Computed values

Ga_Si–H_i in Si (charge 0) was studied in r2SCAN meta-GGA (remark: such values missed their lab check; one k-point can split like atoms by about 0.3 eV; the frozen core may make Si's shifts 10 to 20% too large), where its average initial-state Si 2p core-level shift (CLS, binding-energy scale) from pristine bulk for 3 atoms in the shell 4.2 Å from the defect center, lower in value of the shell's 2 environments equals -0.06 eV, its silicon 2p initial-state chemical shift in binding energy, referenced to the perfect lattice and averaged over the 2 atoms in the higher-valued of 2 distinct sets lying 4.2 Å from the centre of the defect equals 0.05 eV and its average change in silicon 2p binding energy from its perfect-crystal value for 2 atoms 4.4 Å from the defect center (initial-state approximation) equals 0.06 eV. C_Si–V_Si in α-quartz SiO2 [P3_221, No. 154] (charge 0) was studied in r2SCAN meta-GGA (remark: such values missed their lab check; the frozen core may make Si's shifts 10 to 20% too large), where its initial-state Si 2p BE shift vs. pristine bulk (one atom, 2.6 Å from defect center) equals 0.57 eV and its initial-state Si 2p BE shift vs. pristine bulk (one atom, 2.9 Å from defect center) equals 0.57 eV.